gaseous ScMe3, name: trimethylscandium
functional: binary-encounter-Bethe (BEB) theory on Hartree-Fock orbitals with an ωB97M-V threshold
remark: not checked against measurements; Hartree-Fock's electronic state may differ from DFT's
electron-impact TICS at 10 eV: 0.353 Å²
electron-impact TICS at 12 eV: 1.15 Å²
electron-impact TICS at 15 eV: 2.76 Å²
electron-impact TICS at 20 eV: 6.14 Å²
electron-impact TICS at 30 eV: 10.3 Å²
electron-impact TICS at 50 eV: 13.4 Å²